DFT results

CuNi3O4 (I4/mmm) | r2SCAN | maximum local magnetic moment: 1.57 μ_B | μ$_{0M}$: 0.00 T | magnitude of the spin polarization at the Fermi level: 0.0 %